Simulation summary

crystal	symmetry	case	method	workfunction [eV]
KCuGe	P213	(210) surface	DFT (r2SCAN)	2.3
(110)-oriented tetragonal LaPtGe surface	I4_1md, no. 109	-	DFT (PBEsol)	3.7
(10-10)-oriented trigonal In2Te surface	P-3m1, no. 164	-	r2SCAN+rVV10	3.9
TaNbAuN	Cmcm	(150) surface	DFT (r2SCAN)	3.9
(001)-oriented tetragonal Li4RhH5 surface	I4/m, no. 87	-	DFT (r2SCAN)	2.9
(0001)-oriented trigonal Hf2NI2 surface	P-3c1, no. 165	-	r2SCAN+rVV10	3.2
(20-1)-oriented monoclinic Gd2GaHf3N3 surface	C2/m, no. 12	-	DFT (r2SCAN)	3.6
CaGaN	P4/nmm	(110) surface	DFT (r2SCAN)	3.4
OsIr2	P-3m1	(0001) surface	r2SCAN+rVV10	5.3
(0001)-oriented hexagonal W2OsN surface	P-6m2, no. 187	-	DFT (r2SCAN)	5.8
(0001)-oriented hexagonal Hf3V2Si3 surface	P6_3/mcm, no. 193	-	DFT (r2SCAN)	3.8
(10-10)-oriented hexagonal Ti3V2As3 surface	P6_3/mcm, no. 193	-	r2SCAN+rVV10	4.6